First-principles data

Compound, Symmetry, Case, Functional, Remark, Result
C1 Cr1 N5 Nb5, Pm, "Ta_Nb (site 2 of 5), site fraction 1/10", DFT (PBEsol), not the ground state, density of states within about 0.4 eV of the Fermi level 0.440 states/eV per atom; spin polarisation near the Fermi level 7.12 %; net spin moment of the cell 5.654 μB; largest spin moment on one atom 2.438 μB
NbS, P3m1, "V substituting for Nb, 1 in 18", optB88-vdW, doubtful: it includes the strain energy of another functional's geometry, substitution energy 0.19 eV
C4 Hf2 Sc1 Ta1, P2/m, "Sc_Ta⁰, 32-site supercell", DFT (PBEsol), -, density of states within about 0.4 eV of the Fermi level 0.218 states/eV per atom
Nb1 Pt2 Ru1, P4/mmm, "Cu_Pt, doped with 6.25% copper", r2SCAN meta-GGA, -, density of states within about 0.4 eV of the Fermi level 0.526 states/eV per atom
Zn2Cd2STe3, Cmm2, -, HSE06 hybrid DFT, -, volume 29.5 Å³/atom
ZnGa3Al12, P4/mmm, "Ge substituting for Al (site 3 of 5), 1 in 24", DFT (PBEsol), -, density of states within about 0.4 eV of the Fermi level 0.365 states/eV per atom
Ag4 Bi1 Sn1, F4̄3m, "Si_Bi, site fraction 1/4", DFT (PBEsol), doubtful, substitution energy 1.01 eV
Pd2 Te3, R3̄c, "S_Te, site fraction 1/18", PET-OMAD-S (machine-learned potential), -, substitution energy 0.14 eV